r2SCAN+rVV10 run on bare Ru(0001) slab, bis(diethylamino)silane adsorbed, surface cell area 1.57 nm² finished: shortest distance from the molecule's H to the surface's Ru = 1.98 Å, elongation of the molecule's most stretched C-H bond on adsorption = 4 %, net Bader charge of the adsorbed molecule = 0.10 e
r2SCAN+rVV10 run on Si(100)-(2×1), with one H on each dimer atom, carrying the product of Si-H* + RuCpEt(CO)2 → Si-RuEt(CO)2* + CpH, H2 adsorbed, surface cell area 1.18 nm² (remark: includes a rearrangement of the surface) finished: shortest distance from the molecule's H to the surface's Ru = 1.84 Å, elongation of the molecule's most stretched H-H bond on adsorption = 10 %